Simulation summary

## Cu6ZnGe (P-6m2)
r2SCAN+rVV10 results
crystallographic density D_x: 9.03 g cm⁻³
decomposition energy (negative if stable): 2 meV/atom
cohesive energy per atom: 3.85 eV per atom
density of states at the Fermi level: 0.29 per eV per atom

## La11O26V4 (P-1)
r2SCAN+U results
crystallographic density D_x: 5.43 g cm⁻³
decomposition energy (negative if stable): -3 meV/atom
density of states at the Fermi level: 0.22 per eV per atom